Computed values

crystal, symmetry, case, method, remark, result
rhombohedral Sb2Sc2Se3Te3, R3m, ε_biax = -0.5% in the (0001) plane, rev-vdW-DF2, -, volume per atom 27.7 A^3/atom
trigonal Co4Fe2MnPd2, P3m1, -, PBEsol, without LO-TO splitting, highest Γ-point phonon frequency 280 cm⁻¹
orthorhombic ordered MoS0.5Se1.5, Pmn21, -, rev-vdW-DF2, -, energy relative to the ordered P21/m structure 0.143 meV per atom
monoclinic C6H11I3N2O, P21/c, at a pressure of 2 GPa, r2SCAN, -, lowest optical phonon frequency at Γ (imaginary shown as negative) 15.09 cm⁻¹